DFT results

Calculations on a (110)-oriented surface of AlAs (slab thickness = 12.1 Å) with WC (remark: doubtful: it includes the strain energy of another functional's geometry) yield a surface energy σ of 0.81 J m⁻².
With sX-LDA, we obtain for a (001)-oriented surface of weissbergite (TlSbS$_{2}$) (slab thickness = 11.2 Å) (remark: doubtful: it includes the strain energy of another functional's geometry) a surface energy σ of 0.21 J m⁻².
With LDA, we obtain for a (100)-oriented surface of tetragonal Al$_{4}$Mo (space group I4/m) (slab thickness = 13.1 Å) (remark: doubtful: it includes the strain energy of another functional's geometry) a surface energy σ of 1.99 J m⁻².
With r²SCAN, we obtain for a (100)-oriented surface of tetragonal AlHf$_{4}$P (space group I422) (slab thickness = 13.1 Å) a surface energy σ of 2.50 J m⁻².
With GGA-PBEsol, we obtain for a (001)-oriented surface of orthorhombic Al$_{6}$Fe$_{5}$ (space group Immm) (slab thickness = 5.9 Å) a surface energy σ of 2.15 J m⁻².
With GGA-PBEsol, we obtain for a (010)-oriented surface of orthorhombic Ti$_{2}$N$_{2}$S (space group Cmc2$_{1}$) (slab thickness = 5.9 Å) a surface energy σ of 1.25 J m⁻².
With PBEsol+D3(BJ), we obtain for a (11$\bar{2}$0)-oriented surface of trigonal TlPbCsBr$_{6}$ (space group P312) (slab thickness = 7.5 Å) (remark: doubtful: it includes the strain energy of another functional's geometry) a surface energy σ of 0.18 J m⁻².
With HISS+SOC, we obtain for a (101)-oriented surface of tetragonal RhTa (space group P4/mmm) (slab thickness = 9.1 Å) (remark: doubtful: it includes the strain energy of another functional's geometry) a surface energy σ of 2.68 J m⁻².
With r²SCAN, we obtain for a (110)-oriented surface of monoclinic AgPtO$_{2}$ (space group C2/m) (slab thickness = 8.8 Å) a surface energy σ of 1.86 J m⁻².
Calculations on a (10$\bar{1}$0)-oriented surface of rhombohedral PtCuF$_{6}$ (space group R$\bar{3}$) (slab thickness = 7.2 Å) with GGA-PBEsol yield a surface energy σ of 0.84 J m⁻².
Calculations on a (001)-oriented surface of tetragonal Cu$_{4}$Y (space group I4/mmm) (slab thickness = 6.7 Å) with GGA-PBEsol yield a surface energy σ of 1.30 J m⁻².
With MACE-MPA-0 (machine-learned potential), we obtain for a (101)-oriented surface of tetragonal PtMo (space group P4/mmm) (slab thickness = 11.3 Å) a surface energy σ of 1.94 J m⁻².
Calculations on a (010)-oriented surface of monoclinic CaP$_{4}$ (space group P2$_{1}$/c) (slab thickness = 12.9 Å) with HSE yield a surface energy σ of 0.83 J m⁻².
With MACE-MPA-0 (machine-learned potential), we obtain for a (10$\bar{1}$0)-oriented surface of hexagonal GaMnTiC (space group P6$_{3}$mc) (slab thickness = 10.2 Å) a surface energy σ of 2.23 J m⁻².
Calculations on a (100)-oriented surface of orthorhombic Hg$_{3}$STe$_{2}$ (space group Cmc2$_{1}$) (slab thickness = 20.0 Å) with r2SCAN+SOC (remark: doubtful: it includes the strain energy of another functional's geometry) yield a surface energy σ of 0.13 J m⁻².
Calculations on a (001)-oriented surface of monoclinic Cr$_{2}$NiS$_{4}$ (space group C2/m) (slab thickness = 10.3 Å) with MACE-MPA-0 (machine-learned potential) yield a surface energy σ of 1.10 J m⁻².